Calculated properties

r²SCAN gives SrF2 (#225) (CaF2 prototype, tensile axis ∥ [100], all other σ_ij = 0) (remark: past the first instability in r2SCAN) a bond length d of the most stretched F–F pair at a tensile strain of 47.5% of 4.269 angstrom, a bond length d of the most stretched F–F pair at a tensile strain of 50% of 4.341 angstrom, a bond length d of the most stretched F–F pair at a tensile strain of 52.5% of 4.414 angstrom, a bond length d of the most stretched F–F pair at a tensile strain of 55% of 4.486 angstrom, a bond length d of the most stretched F–F pair at a tensile strain of 57.5% of 4.559 angstrom and a bond length d of the most stretched F–F pair at a tensile strain of 60% of 4.631 angstrom.